Task: estimate the DFT-PBE result for Li2TaNbO6 (R3) (+2.25% biaxial strain in the (0001) plane, other dimensions held).
Answer: hole mass (harmonic mean over directions) 2.012 m_e, energy relative to the unstrained cell 7.290 meV/atom and mean in-plane stress, positive in tension 4.902 GPa

Task: estimate the revPBE result for ScPdSb (F-43m) (on the lattice of ScNiSb).
Answer: hole mass (harmonic mean over directions) 0.341 m_e

Task: estimate the DFT-PBE result for Ti3CaBa2O9 (Amm2) (+1.5% biaxial strain parallel to (001), zero out-of-plane strain).
Answer: hole mass (harmonic mean over directions) 1.364 m_e, energy relative to the unstrained cell 5.672 meV/atom and mean in-plane stress, positive in tension 4.681 GPa

Task: estimate the BLYP result for Al3BiO6 (R3).
Answer: hole mass (harmonic mean over directions) 2.027 m_e

Task: estimate the DFT (LDA) result for cubic CsSnBr3 (Pm-3m) (+1% biaxial strain in the (110) plane, other dimensions held).
Answer: hole mass (harmonic mean over directions) 0.036 m_e, energy relative to the unstrained cell 1.304 meV/atom and mean in-plane stress, positive in tension 0.546 GPa

Task: estimate the rev-vdW-DF2 result for SbOCl3 (P42/mnm) (1.5 GPa).
Answer: hole mass (harmonic mean over directions) 2.009 m_e

Q: What does DFT-r2SCAN give for Na4SeSO8 (F222) (ε_[100] = -1.2%, uniaxial) (remark: doubtful)?
A: The hole mass (harmonic mean over directions) is 4.945 m_e.

Task: estimate the RPBE result for Sn3SiC4 (P-43m) (+1% biaxial strain parallel to (001), zero out-of-plane strain).
Answer: hole mass (harmonic mean over directions) 0.503 m_e, energy relative to the unstrained cell 3.059 meV/atom and mean in-plane stress, positive in tension 3.119 GPa

Task: estimate the DFT (LDA) result for Sc2S2Se (P-3m1).
Answer: hole mass (harmonic mean over directions) 1.180 m_e

Q: What does DFT-PBEsol give for LaYAl2O6 (I-42m) (at 3 GPa)?
A: The hole mass (harmonic mean over directions) is 1.043 m_e.

Q: What does DFT-PBE give for VNa3As2Cl2 (Fmm2)?
A: The hole mass (harmonic mean over directions) is 0.911 m_e.

Q: What does DFT-PBEsol give for Hf3CaBa2O9 (Cmmm) (remark: doubtful)?
A: The hole mass (harmonic mean over directions) is 1.264 m_e.

Q: What does DFT-PBEsol give for MgSiO3 (Cm) (10 GPa) (remark: doubtful)?
A: The hole mass (harmonic mean over directions) is 1.575 m_e.

Task: estimate the DFT-r2SCAN result for YLaMgO4 (I4mm) (remark: doubtful).
Answer: hole mass (harmonic mean over directions) 1.717 m_e

Task: estimate the PBE+D3(BJ) result for Sb2Se3 (Pnma).
Answer: hole mass (harmonic mean over directions) 0.422 m_e

Task: estimate the AM05 result for MgAs2TiS6 (R3) (remark: doubtful).
Answer: hole mass (harmonic mean over directions) 0.869 m_e

Task: estimate the DFT-PBE result for BaPbZr2O6 (Pmm2) (-0.8% uniaxial strain along [001]) (remark: doubtful).
Answer: hole mass (harmonic mean over directions) 1.681 m_e

Q: What does DFT-PBEsol give for Bi2Sr2O4BrCl (Amm2) (-1.5% (001) biaxial strain)?
A: The hole mass (harmonic mean over directions) is 2.586 m_e.

Task: estimate the DFT-PBE result for Ge2SbVO6 (Amm2).
Answer: hole mass (harmonic mean over directions) 1.244 m_e

Q: What does DFT-r2SCAN give for Mg2GeSiN4 (Pc) (+1.5% shear, axes [100] and [010])?
A: The hole mass (harmonic mean over directions) is 1.671 m_e, the energy relative to the unstrained cell is 0.683 meV/atom and the shear stress is 1.281 GPa.

Task: estimate the AM05 result for SnSiO4 (P21) (ε_[100] = +2.4%, uniaxial).
Answer: hole mass (harmonic mean over directions) 4.454 m_e

Q: What does DFT (LDA) give for Hf2SrCaO6 (P4/mmm) (remark: doubtful)?
A: The hole mass (harmonic mean over directions) is 1.206 m_e.

Task: estimate the DFT (LDA) result for Ga2ScYN4 (R-3m).
Answer: hole mass (harmonic mean over directions) 0.488 m_e

Q: What does DFT-PBE give for Ge2CO6 (C222) (7.5 GPa) (remark: doubtful)?
A: The hole mass (harmonic mean over directions) is 2.600 m_e.